Task: estimate the HSE06 result for Cr₃TlO₈ in C2/m.
Answer: net magnetization 0.00 Bohr magnetons per atom

Task: estimate the r2SCANh result for Ta₈InLu₇O₃₂ in C2.
Answer: net magnetization 0.00 Bohr magnetons per atom

Task: estimate the r2SCAN+rVV10 result for La6Rh3Te in P21/m.
Answer: net magnetization 0.00 Bohr magnetons per atom

Task: estimate the r²SCAN result for Sc2Mg2Co in I4/mmm.
Answer: net magnetization 0.00 Bohr magnetons per atom

Task: estimate the r²SCAN result for Fe5Ni2 in C2/m.
Answer: net magnetization 2.24 Bohr magnetons per atom

Q: What does r²SCAN give for Sr24V15SbO64 in R3m?
A: The net magnetization is 0.00 Bohr magnetons per atom.

Q: What does r2SCAN+rVV10 give for sulfur(VI) oxide in P2₁/c?
A: The net magnetization is 0.00 Bohr magnetons per atom.

Task: estimate the r2SCAN+rVV10 result for In₂CuSc in Cmcm.
Answer: net magnetization 0.00 Bohr magnetons per atom

Q: What does r2SCAN+rVV10 give for Zn₄CdSe₄S in I4̄?
A: The net magnetization is 0.00 Bohr magnetons per atom.

Q: What does r²SCAN give for weberite-type U₂Ba₂O₇ (remark: the magnetic order is undecided)?
A: The net magnetization is 0.00 Bohr magnetons per atom.

Task: estimate the r²SCAN result for CdAlSbS in R3m.
Answer: net magnetization 0.00 Bohr magnetons per atom

Task: estimate the r²SCAN result for Zr23NbN12 in Pmm2.
Answer: net magnetization 0.00 Bohr magnetons per atom

Task: estimate the r²SCAN result for Pd₃Se₄ in R3̄m.
Answer: net magnetization 0.00 Bohr magnetons per atom

Q: What does r²SCAN give for Ti₂ScN in Cmmm?
A: The net magnetization is 0.00 Bohr magnetons per atom.

Task: estimate the r²SCAN result for InGd₃Si in Cmmm.
Answer: net magnetization 4.79 Bohr magnetons per atom

Task: estimate the r²SCAN result for Ag8Pt(BC4N4)7(CN)4 in P1 (remark: the magnetic order is undecided).
Answer: net magnetization 0.01 Bohr magnetons per atom

Task: estimate the vdW-DF3-opt2 result for La2PI2 in P-3m1.
Answer: net magnetization 0.00 Bohr magnetons per atom

Q: What does HSE06 give for SnGa₂MgN₄ in I4̄2m?
A: The net magnetization is 0.00 Bohr magnetons per atom.

Q: What does r²SCAN give for beta-AgVO3 in Cm?
A: The net magnetization is 0.00 Bohr magnetons per atom.

Task: estimate the r²SCAN result for Dy3Cu7Si4 in C2/m (remark: 4f moments left out).
Answer: net magnetization 0.00 Bohr magnetons per atom

Q: What does r²SCAN give for In₈NiY₂ in P4/mmm?
A: The net magnetization is 0.00 Bohr magnetons per atom.

Task: estimate the r²SCAN result for Al₄Pt₂Mn in P4/mmm.
Answer: net magnetization 0.55 Bohr magnetons per atom

Q: What does r²SCAN give for TaCuAg₂Te₄ in P4̄2m?
A: The net magnetization is 0.00 Bohr magnetons per atom.

Q: What does r²SCAN give for PtLu in Pnma?
A: The net magnetization is 0.00 Bohr magnetons per atom.